With r2SCAN+rVV10 with independent particles and G0W0's gap, where absorption reaches 1 per μm, we obtain for ThTe$_3$ [P2$_1$/m, no. 11] (remark: by direct transitions alone, 0.16 eV above the indirect gap) a threshold energy hν for an absorption coefficient of 1 per micron of 1.44 eV.
With Boltzmann equation in PET-MAD, on a structure that the potential relaxed and DFT didn't, we obtain for Ca$_3$Mg$_2$Cu$_2$As$_4$ [P$\bar{3}$m1, no. 164] (temperature: 300) a mean lattice thermal conductivity κ$_L$ at 300 K (BTE, machine learning potential) of 3.76 W/m·K, a largest principal value of the lattice thermal conductivity tensor at 300 K (machine learning interatomic potential, phonon BTE) of 4.53 W/m·K, a κ$_L$ along the lowest-κ direction at 300 K (MLIP, BTE) of 2.20 W/m·K, a κ$_{ph}$ anisotropy ratio (max/min, 300 K, MLFF + BTE) of 2.06, an orientation-averaged phonon thermal conductivity at 300 K excluding phonon-isotope scattering (BTE with MLIP force constants) of 3.81 W/m·K and a mode-averaged relative phonon linewidth ⟨Γ/ω⟩ (MLFF + BTE, 300 K) of 1.3 %.
Calculations on Tl3SbTe3 [P1] (gap: HSE06, wavelength: 589, thickness: 500) with r2SCAN+rVV10 with independent particles and HSE06's gap, where absorption reaches 1 per μm (remark: by direct transitions alone, 0.48 eV above the indirect gap) yield a threshold energy hν for an absorption coefficient of 1 per micron of 1.29 eV.
Calculations on CsScSn$_2$O$_6$ [C2/m, no. 12] with r2SCAN+rVV10 yield a theoretical density of 5.50 g/cc, an energy relative to competing phases of 13 meV/atom and an E$_{coh}$ of 5.32 eV atom⁻¹.